Simulation summary

compound & symmetry & system & method & remark & result \\
\hline
CaAu$_2$Al$_5$ & Immm, No. 71 & Au-197 Moessbauer spectrometry & r2SCAN meta-GGA & - & quadrupole splitting (Au) -0.66 mm/s; field gradient Vzz (Au) -5.80 ×10²¹ V/m²; field gradient's asymmetry (Au) 0.69 \\
La$_{20}$Al$_{20}$O$_{60}$ glass & - & Se$_\text{Al}$ center, mean of the individual site values & HSE06 hybrid DFT & this method missed its lab check; a learned potential made the glass; only 1 of 6 sites gave a value & vertical level above valence band (charge +2 to +3) -0.66 eV; vertical level below conduction band (charge +2 to +3) 6.04 eV \\
SrBe$_2$N$_2$ & I4/mcm, No. 140 & Mn$_\text{Be}$ center, growth conditions giving the lowest defect formation energy & r2SCAN with HSE06 band edges & further charges may be stable & formation energy with Fermi level in mid gap 1.51 eV \\
K$_2$ErBiSe$_4$ & P2/m, No. 10 & - & HSE06 hybrid DFT & 4f levels left out & theoretical band gap with spin-orbit coupling 1.95 eV; theoretical least direct gap with spin-orbit coupling 2.02 eV \\
PdIn$_4$ & I4/mmm, No. 139 & - & r2SCAN meta-GGA & - & energy above hull 46 meV/atom \\
TiIrPtGa & I-4m2 & 193Ir Mössbauer spectrum & r2SCAN meta-GGA & - & quadrupole splitting (Ir) -0.66 mm/s; field gradient Vzz (Ir) -4.30 ×10²¹ V/m²; field gradient's asymmetry (Ir) 0.00 \\
Sr$_{13}$Ca$_2$ & P$\bar{1}$, No. 2 & - & r2SCAN meta-GGA & - & states at Fermi level 0.40 per eV per atom; unenhanced Sommerfeld coefficient 14.2 mJ/(mol K²) \\
FeCoSi & P-3m1 & - & r2SCAN meta-GGA & - & mean Bader charge (Fe) 0.11 e; mean Bader charge (Co) -0.36 e; mean Bader charge (Si) 0.26 e \\
β-InSe & P63/mmc & electrons & r2SCAN with spin–orbit coupling & - & Seebeck coefficient at 300 K (doping 1e+20 per cm³) -23 μV/K \\
Ba3Cu & Cmcm & - & r2SCAN+rVV10 & - & states at Fermi level 0.57 per eV per atom; unenhanced Sommerfeld coefficient 5.36 mJ/(mol K²) \\
Sc$_4$C$_3$ (100) on top of triclinic HfZrO$_4$ (001) [baddeleyite (001)] & - & - & r2SCAN+rVV10 & - & interface dipole -1.40 eV \\
La$_2$Ir$_3$AuGe$_4$ & P$\bar{4}$m2, No. 115 & - & r2SCAN meta-GGA & - & quadrupole coupling size (Au) 142 MHz; highest NQR line (Au) 71.0 MHz \\
Pb2VO2(SeO3)2Cl & P21 & on the r2SCAN structure & G0W0 from r2SCAN & - & theoretical least direct gap 3.08 eV \\
TlHgPS$_4$ & P2$_1$/m, No. 11 & - & r2SCAN+rVV10 & - & field gradient's asymmetry (Tl) 0.14; field gradient Vzz (Hg) -30.0 ×10²¹ V/m²; field gradient's asymmetry (Hg) 0.67; quadrupole coupling size (Hg) 280 MHz; highest NQR line (Hg) 150 MHz \\
K$_2$EuCuCl$_6$ & P$\bar{1}$, No. 2 & - & r2SCAN+U+rVV10 & - & mean Bader basin volume (K) 22.5 Å³; mean Bader basin volume (Eu) 17.7 Å³; mean Bader basin volume (Cu) 11.5 Å³; mean Bader basin volume (Cl) 31.5 Å³ \\
BaIrGe & P4/nmm & - & r2SCAN+rVV10 & - & energy above hull 0.0 meV/atom; cohesive energy 5.29 eV/atom; states at Fermi level 0.49 per eV per atom; unenhanced Sommerfeld coefficient 3.45 mJ/(mol K²); density 7.91 g/cm³ \\
Rb2AgBrCl6 & I4/mmm & - & r2SCAN+rVV10 shifted to the HSE06 gap & - & refractive index at 589 nm 2.05 \\
Mg$_5$Te$_4$Se & P3m1, No. 156 & hole transport & HSE06 with spin–orbit coupling & - & highest power factor over relaxation time (300 K) 3.5 ×10¹⁰ W/(m K² s); highest power factor over relaxation time (600 K) 11 ×10¹⁰ W/(m K² s); highest power factor over relaxation time (900 K) 22 ×10¹⁰ W/(m K² s) \\
Fe3Rh2 & I4/mmm & - & r2SCAN with spin–orbit coupling & - & orbital moments (spins along c, Rh) 0.065 μB; orbital moments (spins along a, Rh) 0.070 μB \\
RbI$_2$ & I4/mmm, No. 139 & - & r2SCAN+rVV10 shifted to the HSE06 gap & - & refractive index at 589 nm 3.68; birefringence at 589 nm 5.610 \\
CuHg$_2$AlTe$_4$ & Pmn2$_1$, No. 31 & La$_\text{Hg}$ center & DD-RSH-CAM & - & transition level above valence band (+1/-1) 1.02 eV; transition level below conduction band (+1/-1) 0.30 eV \\
KPrTe$_2$ & R$\bar{3}$m, No. 166 & - & r2SCAN with spin–orbit coupling & - & undoped Seebeck coefficient (a, 600 K) 16 μV/K \\
K$_2$CdP$_2$O$_7$ & C2/c, No. 15 & temperature: 300 K & r2SCAN meta-GGA & - & lattice thermal conductivity (a) 1.5 W/(m K); lattice thermal conductivity (b) 1.5 W/(m K) \\
Sn$_{33.33}$O$_{66.67}$ glass & - & Mn$_\text{Sn}$ center, mean of the individual site values & HSE06 hybrid DFT & this method missed its lab check; a learned potential made the glass; only 2 of 6 sites gave a value & vertical level above valence band (charge 0 to +1) -0.10 eV; vertical level below conduction band (charge 0 to +1) 2.38 eV \\
Sr$_8$ZnAl$_2$ & C2/m, No. 12 & - & r2SCAN meta-GGA & - & quadrupole coupling size (Al) 5.38 MHz; highest NQR line (Al) 1.49 MHz \\
La2PtSi2 & C2/m & - & r2SCAN meta-GGA & - & field gradient Vzz (Pt) 41.9 ×10²¹ V/m²; field gradient's asymmetry (Pt) 0.21 \\
Ag2In2Te3S & C2 & - & r2SCAN+rVV10 and r2SCAN & - & hole polaron mass 0.32 m_e \\
Cs$_3$RbAg$_2$F$_9$ & P$\bar{3}$m1, No. 164 & - & r2SCAN shifted to the HSE06 gap & - & direct absorption at 589 nm 47 per μm \\
FeCo$_5$Pt$_6$ & Immm, No. 71 & - & r2SCAN with spin–orbit coupling & - & magnetic anisotropy constant 4.22 MJ/m³; magnetic anisotropy energy 0.71 meV per magnetic atom; magnetic anisotropy field 9.3 T; magnetic hardness parameter 2.01; bound on the energy product 261 kJ/m³ \\
Co2Pt & I4/mmm & - & r2SCAN meta-GGA & - & field gradient Vzz (Pt) 11.2 ×10²¹ V/m²; field gradient's asymmetry (Pt) 0.00 \\
Ca$_2$ZnO$_3$ & Cmc2$_1$, No. 36 & Fe$_\text{Zn}$ center & r2SCAN with HSE06 band edges & further charges may be stable & transition level above valence band (+2/+1) 0.71 eV \\
EuI$_2$·2H$_2$O & C2/c, No. 15 & - & r2SCAN+U & - & Curie Weiss temperature -1.8 K \\